DFT results

crystal  functional  remark  C-Si bond length in the transition state (breaking bond) [Å]  modulus of the imaginary harmonic frequency of the transition structure on a rigid slab [cm^-1]  transition-state net Bader charge of the adsorbate [e]  ZPE correction to the forward barrier [eV]
transfer of SiCl₃ from adsorbed cyclo[C(CH₃)(SiCl₃)CHCHCHCH] to the Si-terminated (011) face of PtSi (axis order b < a < c) to leave an adsorbed MeCp ligand  rev-vdW-DF2  further bonds break past the saddle  2.67  156  -1.32  -0.08